Simulation summary

At the PBEsol level, AgK₄RbO₂Te [P4/mmm] shows a mean electron mass of 0.56 m_e.
At the PBEsol level, CaSiAs2 [I-42d] shows a hole mass (harmonic mean over directions) of 0.249 m_e.
At the OFR2 level, ZnZr₅ [P6̄2m] shows a density of states within about 0.2 eV of the Fermi level of 0.939 states/eV per atom.
At the SG4 level, Ga₂SrGe₂ [P3̄m1] shows a density of states within about 0.2 eV of the Fermi level of 0.206 states/eV per atom.
At the HSE06 level, Ti4GePN2 [P-6m2] shows a density of states within about 0.2 eV of the Fermi level of 0.324 states/eV per atom.
According to r2SCAN, SrRa₂S₃ [Immm] has an energy of formation of -2.32 eV/atom.
At the HSE06 level, RhNi3 [I4/mmm] (remark: doubtful: the cell isn't fully relaxed) shows a calculated band gap of 0.00 eV.
According to r2SCAN, Pb2GeSn [Pmm2] (at 1.5 GPa) (remark: without LO-TO splitting) has a top optical phonon of 203 cm-1.
At the Stillinger-Weber (force field) level, Zn₃Hg₂S₂Te₃ [R3m] (-1% (101̄0) biaxial strain) (remark: without LO-TO splitting) shows a top optical phonon of 406 cm-1.
At the r2SCAN level, MnCd₂I₅Cl [Cm] (-3% [100] uniaxial strain) shows a largest spin moment on one atom of 4.509 μB.
At the HSE12s level, NbIr2 [I41/amd] shows a volume of 15.6 Å³/atom.
According to MS-B86bl, W₆B₃C [Amm2] has a volume of 11.4 Å³/atom.